Compound & Symmetry & System & Method & Remark & Smallest-magnitude principal value of the ¹⁷O hyperfine tensor [MHz] & ¹⁷O HFC principal value A$_{ii}$ (second largest in magnitude) [MHz] & Largest-magnitude principal value of the ¹⁷O hyperfine tensor [MHz] & Core correction A$_{1c}$ to the ¹⁷O Fermi-contact hyperfine coupling [MHz] \\
\hline
rutile GeO2 & P42/mnm & As on Ge's site next to N on O's site, charge +1, spin 1/2, about Cs symmetry, nucleus: O with 1 As at 1.86 Å and 2 Ge at 1.93 Å, 2.63 Å from the atom with the most spin, mean of 2 alike & HSE06 & - & -1.90 & -2.49 & -15.9 & 3.21 \\
tetragonal strontium titanium trioxide & - & technetium replacing titanium (TcTi), charge 0, spin 3/2, about C1 symmetry, nucleus: O with 1 Ti at 1.96 Å, 1 Tc at 1.97 Å and 3 Sr at 2.73 to 2.78 Å, 1.97 Å from the atom with the most spin, mean of 2 alike & HSE06 & some of the distortion may be the host's own & -2.86 & -3.24 & 5.21 & 3.47 \\
monoclinic HfO2 & P21/c & Al on Hf's site next to Y on Hf's site, charge -1, spin 1/2, about C1 symmetry, nucleus: O with 3 Hf at 2.10 to 2.15 Å and 1 O at 2.17 Å, 2.17 Å from the atom with the most spin & HSE06 & this charge is never the stable one & -0.72 & -1.08 & -214 & 60.5 \\
zircon-type hafnium(IV) silicate & - & lanthanum–lanthanum complex (LaHf–LaHf), charge -1, spin 1/2, about C2h symmetry, nucleus: O with 1 Si at 1.60 Å, 1 Hf at 2.09 Å and 1 La at 2.50 Å, 2.47 Å from the atom with the most spin, mean of 2 alike & HSE06 & - & 10.1 & 10.7 & -47.3 & 16.3 \\
cubic diindium trioxide & - & nitrogen–vacancy complex (NO–VIn), charge 0, spin 1, on the In site with 6 O at a mean 2.19 Å, about C1 symmetry, nucleus: O with 1 N at 1.24 Å, 1.24 Å from the atom with the most spin & HSE06 & - & 23.5 & -54.0 & -56.6 & 42.7 \\
zinc monoxide & - & sulfur replacing oxygen (SO), charge +1, spin 1/2, about C1 symmetry, nucleus: O with 4 Zn at 1.94 to 1.99 Å, 3.28 Å from the atom with the most spin & HSE06 & this charge is never the stable one; not fully relaxed; probably depends on the cell's size; sensitive to the k-mesh & 3.23 & 3.50 & -16.3 & 5.58 \\
ordered Hf$_{0.5}$Zr$_{0.5}$O$_2$ & Pc, no. 7 & lanthanum–titanium complex (LaZr–TiHf), polar orthorhombic phase, Hf and Zr in alternate (001) planes, charge -2, spin 1/2, about C1 symmetry, nucleus: O with 1 Hf at 2.08 Å, 2 Zr at 2.08 to 2.19 Å and 1 Ti at 2.48 Å, 2.48 Å from the atom with the most spin & HSE06 & - & -2.09 & -2.16 & -4.99 & 0.09 \\
alpha-aluminum(III) oxide & R$\bar{3}$c, no. 167 & fluorine–zinc complex (FO–ZnAl), charge -1, spin 1/2, about C1 symmetry, nucleus: O with 3 Al at 1.81 to 1.90 Å and 1 Zn at 1.93 Å, 1.93 Å from the atom with the most spin & HSE06 & this charge is never the stable one & -62.0 & -62.1 & -81.1 & 4.04 \\
beta-Ga2O3 & C2/m & Zn on Ga's site next to interstitial H, charge +1, spin 1/2, on the Ga site with 4 O at a mean 1.84 Å, about C1 symmetry, nucleus: O with 2 Ga at 1.91 to 2.04 Å and 1 Zn at 2.01 Å, with the most spin & HSE06 & - & 46.8 & 47.6 & -296 & 98.6 \\
magnesium monoxide & - & sodium–sodium complex (NaMg–NaMg), charge 0, spin 1, about D2h symmetry, nucleus: O with 6 Mg at 2.11 to 2.20 Å, 2.65 Å from the atom with the most spin, mean of 2 alike & HSE06 & HSE06, which gave the structure, may spread the hole too far & 6.08 & 6.10 & -47.5 & 15.2 \\
rutile titanium(IV) oxide & P4$_2$/mnm, no. 136 & nickel replacing titanium (NiTi), charge -2, spin 1, about D2h symmetry, nucleus: O with 2 Ti at 1.87 Å and 1 Ni at 2.04 Å, 2.04 Å from the atom with the most spin, mean of 2 alike & HSE06 & - & -20.0 & -20.2 & -27.0 & 0.95 \\
rutile tin(IV) oxide & P4$_2$/mnm, no. 136 & fluorine–nitrogen complex (FO–NO), charge +1, spin 1/2, about C2v symmetry, nucleus: O with 3 Sn at 2.05 to 2.07 Å, 3.43 Å from the atom with the most spin, mean of 2 alike & HSE06 & - & 0.89 & 0.96 & -1.47 & 0.43 \\
m-zirconium(IV) oxide & - & technetium replacing zirconium (TcZr), charge -3, spin 1, about C1 symmetry, nucleus: O with 3 Zr at 2.06 to 2.14 Å, 3.06 Å from the atom with the most spin & HSE06 & this charge is never the stable one; the ground state is unsure & -1.83 & -2.00 & -3.90 & 0.28 \\
hexagonal lanthanum sesquioxide & P$\bar{3}$m1, no. 164 & hafnium–vacancy complex (HfLa–VLa), charge +1, spin 1/2, about C1 symmetry, nucleus: O with 1 O at 1.33 Å and 2 La at 2.63 to 2.79 Å, part of the defect and with the most spin & HSE06 & a lower, rearranged state exists & 53.0 & 56.2 & -236 & 80.6 \\
ZrSiO4 & I41/amd & La on Zr's site next to a vacancy of O, charge +2, spin 1/2, about C1 symmetry, nucleus: O with 1 Si at 1.64 Å and 2 Zr at 2.13 to 2.28 Å, 2.7 Å from the atom with the most spin & HSE06 & the defect's images may have set the spin's place & -2.80 & -2.90 & -9.95 & 1.73 \\
α-quartz silicon(IV) oxide & - & boron–sodium complex ($\mathrm{B_{Si}}$–$\mathrm{Na_{i}}$), charge +1, spin 1/2, about C1 symmetry, nucleus: O with 2 Si at 1.60 to 1.62 Å, 2.5 Å from the atom with the most spin & HSE06 & not fully relaxed & -5.81 & -5.94 & -39.2 & 8.78 \\
indium gallium zinc oxide & P2/m, no. 10 & tungsten replacing indium (WIn), Ga and Zn ordered in rows, charge +2, spin 1/2, on the In site with 6 O at a mean 2.19 Å, about Ci symmetry, nucleus: O with 1 W at 2.01 Å, 1 Zn at 2.06 Å and 2 In at 2.22 to 2.24 Å, 2.01 Å from the atom with the most spin, mean of 2 alike & HSE06 & sensitive to the k-mesh & 1.18 & 1.68 & -13.9 & 2.08 \\